Task: estimate the PET-OMAD-S (machine-learned potential) result for the point defect Ti_Ta (site 3 of 3) in Ta₃WMo₃ (R3m) (-2.25% biaxial strain in the (0001) plane, 1/12 doping).
Answer: substitution energy 0.0 eV